Computed values

Q: What does rigid-ion Morse (force field) give for SnTiBa₂O₆ [P4/mmm] (-2.25% biaxial strain in the (001) plane)?
A: The E_strained − E_unstrained is 11.96 meV atom⁻¹ and the mean biaxial stress (tension positive) is -6.622 GPa.

Q: What does DFT-PBEsol give for ScIn3N4 [P3m1] (+1.6% biaxial strain in the (0001) plane, other dimensions held)?
A: The E_strained − E_unstrained is 7.225 meV atom⁻¹ and the mean biaxial stress (tension positive) is 5.063 GPa.

Task: estimate the DFT-PBEsol result for γ-TaNO (-1.6% uniaxial strain along [100]).
Answer: E_strained − E_unstrained 2.886 meV atom⁻¹ and uniaxial tensile stress (negative in compression) -4.168 GPa

Task: estimate the Stillinger-Weber (force field) result for a sheet of WS2 (-0.5% biaxial strain in its plane).
Answer: E_strained − E_unstrained 0.693 meV atom⁻¹ and mean in-plane 2D stress (positive = tensile) -0.797 N/m

Q: What does DFT-PBEsol give for In3GaTe2Se2 [C2] (-0.8% uniaxial strain along [001])?
A: The E_strained − E_unstrained is 0.333 meV atom⁻¹ and the uniaxial tensile stress (negative in compression) is -0.466 GPa.

Task: estimate the PBE+D3(BJ) result for zinc blende cadmium(II) selenide [F4̄3m] (+1.5% biaxial strain in the (111) plane, other dimensions held).
Answer: E_strained − E_unstrained 4.377 meV atom⁻¹ and mean biaxial stress (tension positive) 1.656 GPa

Task: estimate the PET-MAD-S 1.6 (machine-learned potential) result for V2W5N7 [Amm2] (+1.5% shear strain between [010] and [001]).
Answer: E_strained − E_unstrained 0.974 meV atom⁻¹ and τ 2.265 GPa

Task: estimate the PET-MAD-S 1.6 (machine-learned potential) result for Nb₄Ta₄SiCN₄ [C222] (-4.5% biaxial strain in the (001) plane).
Answer: E_strained − E_unstrained 72.18 meV atom⁻¹ and mean biaxial stress (tension positive) -21.33 GPa

Task: estimate the DFT-PBEsol result for ideal beta-cristobalite GeO2 [Fd-3m] (-1% biaxial strain in the (110) plane) (remark: doubtful).
Answer: E_strained − E_unstrained 2.384 meV atom⁻¹

Q: What does PET-OMAD-S (machine-learned potential) give for Al₂LuLaO₆ [I4̄2m] (+2.4% uniaxial strain along [001])?
A: The E_strained − E_unstrained is 4.520 meV atom⁻¹ and the uniaxial tensile stress (negative in compression) is 5.658 GPa.

Task: estimate the DFT (r2SCAN) result for CuAu-I ordered In₀.₅Ga₀.₅As [P4̄m2] (+1.5% biaxial strain in the (001) plane).
Answer: E_strained − E_unstrained 3.339 meV atom⁻¹ and mean biaxial stress (tension positive) 1.399 GPa

Q: What does MACE-MPA-0 (machine-learned potential) give for NbHf₂O₆ [P3̄m1] (-3.6% uniaxial strain along [0001], other dimensions held)?
A: The E_strained − E_unstrained is 15.66 meV atom⁻¹ and the uniaxial tensile stress (negative in compression) is -13.35 GPa.

Q: What does MACE-MPA-0 (machine-learned potential) give for ZnMg₂O₃ [I4/mmm] (+3% shear strain between [001] and [110])?
A: The E_strained − E_unstrained is 3.149 meV atom⁻¹ and the τ is 3.416 GPa.

Task: estimate the PET-OMat-S (machine-learned potential) result for NiPtFe₆ [P4/mmm] (+0.75% uniaxial strain along [110]) (remark: doubtful: it relaxed to a cell whose proportions differ from the given one's by over 8%).
Answer: E_strained − E_unstrained 0.178 meV atom⁻¹ and uniaxial tensile stress (negative in compression) 0.520 GPa

Q: What does DFT-PBE give for a 2D sheet of CaH₂O₂ (+1.5% biaxial strain in its plane)?
A: The E_strained − E_unstrained is 1.520 meV atom⁻¹ and the mean in-plane 2D stress (positive = tensile) is 0.891 N/m.

Task: estimate the SevenNet-0 (machine-learned potential) result for Ti₃NiLa₂O₁₀ [I4̄m2] (+1.5% biaxial strain in the (110) plane).
Answer: E_strained − E_unstrained 3.591 meV atom⁻¹ and mean biaxial stress (tension positive) 3.072 GPa

Q: What does PET-OMat-S (machine-learned potential) give for Hg₅S₂Se₂Te [Imm2] (+3% shear strain between [010] and [100])?
A: The E_strained − E_unstrained is 0.718 meV atom⁻¹ and the τ is 0.245 GPa.

Q: What does DFT-PBE give for cubic perovskite barium metatitanate (+2.4% biaxial strain in the (111) plane)?
A: The E_strained − E_unstrained is 15.55 meV atom⁻¹ and the mean biaxial stress (tension positive) is 7.952 GPa.

Task: estimate the MACE-MPA-0+D3(BJ) (machine-learned potential) result for Sn2GeSiO8 [I-4] (+0.8% biaxial strain in the (110) plane).
Answer: E_strained − E_unstrained 1.061 meV atom⁻¹ and mean biaxial stress (tension positive) 2.023 GPa

Q: What does DFT-PBEsol give for Zn₃Rb₂GeAs₄ [C222] (-2% biaxial strain in the (001) plane)?
A: The E_strained − E_unstrained is 3.263 meV atom⁻¹ and the mean biaxial stress (tension positive) is -1.049 GPa.

Q: What does Vashishta (force field) give for 4H-SiC [P63mc] (+1% uniaxial strain along [0001], other dimensions held)?
A: The E_strained − E_unstrained is 1.424 meV atom⁻¹ and the uniaxial tensile stress (negative in compression) is 4.310 GPa.

Task: estimate the PET-MAD-S 1.6 (machine-learned potential) result for W3Mo2 [C2/m] (+3% shear strain between [001] and [010]).
Answer: E_strained − E_unstrained 4.832 meV atom⁻¹ and τ 3.291 GPa

Task: estimate the DFT-PBE result for BiTlCs₂Br₆ [Fm3̄m] (-1.5% biaxial strain in the (001) plane).
Answer: E_strained − E_unstrained 2.460 meV atom⁻¹ and mean biaxial stress (tension positive) -0.590 GPa

Q: What does DFT-PBEsol give for titanium(IV) oxide (TiO₂) [P3₂21] (+0.8% biaxial strain in the (0001) plane)?
A: The E_strained − E_unstrained is 0.428 meV atom⁻¹ and the mean biaxial stress (tension positive) is 0.544 GPa.